Calculated properties

compound  space group  theory  real part of the dielectric function at 633 nm  imaginary part of the dielectric constant at a wavelength of 633 nm
Ca₆Bi₂ON  #225  DFT (r2SCAN)  5.2  0.68
BaAg₄In₄  #137  DFT (r2SCAN)  -14  20
ZrPd2Zn  Pmmn  DFT (r2SCAN)  4.6  20
Sc₂MnPdC  #123  DFT (r2SCAN)  0.51  9.7
Sc2Pd4GaSn  R-3m  DFT (r2SCAN)  -5.5  8.4
Sr3Ni4Zn2  C2/m  DFT (r2SCAN)  -3.9  14
Bi₂Te  #141  r2SCAN+rVV10  -7.8  22
Ti₆InSb  #200  DFT (r2SCAN)  0.87  23
ZrPtZn₅  #123  DFT (r2SCAN)  -0.37  13
Zr5Sb  Cmmm  DFT (r2SCAN)  0.82  18
Mg₃Pd₃Ga  #166  DFT (r2SCAN)  -14  7.5
W₃Rh₅  #38  DFT (r2SCAN)  4.6  38